DFT results

Crystal	Space group	Functional	Polycrystalline shear modulus in the Voigt-Reuss-Hill approximation [GPa]	Polycrystalline Young's modulus (Hill) [GPa]	Poisson's ratio ν_H in the Hill approximation
Hf₂N₂BrI	#25	rev-vdW-DF2	29.41	71.51	0.216